{"compound": "beta-Si3N4", "space_group": "P63/m", "system": "Pd_Si defect, charge 0, spin 1, about C1 symmetry, nucleus: Pd with 4 N at 1.88 to 2.05 Å, part of the defect and with the most spin", "method": "DD-PBE0 on HSE06 geometries", "remark": "transition-metal guests' couplings missed their lab check; the ground state is unsure; the orbital term is left out, and may be large", "axial term (A∥ − a)/2 of the hyperfine interaction with the palladium-105 nucleus [MHz]": 15.7}